Computed values

With DFT (r2SCAN), we obtain for NiYZn2 (Cmcm, orthorhombic) a lightness in the CIE L*a*b* color space of 83, an a* of 1, a CIE 1976 b* coordinate of 6 and a CIELAB chroma C* of 6.

Calculations on Cs3I2F (Cmcm) with r2SCAN+rVV10 yield a calculated direct gap Eg^dir of 3.85 eV and a bandgap calculated with spin–orbit coupling (SOC) of 3.69 eV.

With r2SCAN+U, we obtain for CaCrGe2O6 (P21/c) a conduction-band effective mass of 0.48 m_0.

Calculations on CoO6PtTe (P42nm, tetragonal) with r2SCAN+U shifted to the HSE06 gap yield a long-wavelength index of refraction of 2.50, an electronic dielectric constant of 6.27, an index of refraction n for 589 nm light of 2.79, a Δn(λ → ∞) of 0.221, an optical birefringence at 589 nm of 0.247 and an optical absorption edge at 1 μm⁻¹ (direct transitions only) of 2.16 eV.

Calculations on Al3La2MgPd4 (P-4m2, tetragonal) with DFT (r2SCAN) yield an absorption cross section per particle volume (C_abs/V) for a small sphere immersed in water, 400 to 700 nm of 31 μm²/μm³ and an absorption cross section per particle volume (C_abs/V) for a small sphere immersed in water, 700 to 1350 nm of 5.0 μm²/μm³.

With DFT (r2SCAN), we obtain for AgTi2(AsO4)3 (R-3c) a band gap pressure coefficient of -28.2 meV/GPa, a calculated band gap volume deformation potential of 3.41 eV, a calculated dE_g^dir/d ln V of 3.59 eV and an incompressibility K of 121 GPa.

Calculations on IrLa2Ni4Sb3 (P-4m2, tetragonal) with DFT (r2SCAN) yield a magnetic moment of 0.0 μB per atom.

Calculations on Ga2SrZn2 (I4/mmm, tetragonal) with DFT (r2SCAN) yield a magnitude of the Zn quadrupole coupling constant of 4.34 MHz, a highest Zn NQR frequency of 1.30 MHz, an EFG Vzz (Ga) of -5.42 ×10²¹ V/m², a ηQ(Ga) of 0.00, a magnitude of the Ga quadrupole coupling constant of 22.4 MHz and a highest Ga NQR frequency of 11.2 MHz.

Calculations on CrO8P2Sr (P-1, triclinic) with r2SCAN+U yield a magnitude of the Cr quadrupole coupling constant of 25.0 MHz and a highest Cr NQR frequency of 12.8 MHz.

Calculations on NdTe2Se (Cmcm) with r2SCAN+rVV10 yield a shear modulus G of 27.2 GPa, an elastic modulus (E) of 68.9 GPa, a ν of 0.27, a D_calc of 6.84 g cm⁻³, an incompressibility K of 43.3 GPa and a universal anisotropic index of 2.2.

Calculations on C12H16O2 (P21/c) with hybrid DFT (HSE06) yield a calculated VBM–CBM gap of 5.0 eV.

Calculations on P2SeSr4 (Fd-3m, cubic) with r2SCAN+rVV10 shifted to the HSE06 gap yield a direct contribution to the absorption coefficient at 589 nm of 0.31 per μm and an ideal solar cell efficiency η (thickness L = 0.5 μm, direct absorption) of 9.5 %.

Calculations on CdCs6F8 (R-3, rhombohedral) with DFT (r2SCAN) yield a hole effective mass in the ab plane of 23 m_0 and an effective hole mass along the crystallographic c axis of 34 m_0.

Calculations on In3RhSc3Sn2 (P-62m, hexagonal) with DFT (r2SCAN) yield an electronic density of states N(EF) with SO coupling of 0.33 per eV per atom.

With DFT (r2SCAN), we obtain for Mn4Ni15Si (P4/mmm, tetragonal) an E_form of -0.2 eV/atom.

With DFT (r2SCAN), we obtain for ZrCo2Al5 (I4/mmm) a shear modulus G of 99.5 GPa, an elastic modulus (E) of 239 GPa, a ν of 0.20, a D_calc of 4.99 g cm⁻³, an incompressibility K of 132 GPa and a universal anisotropic index of 0.19.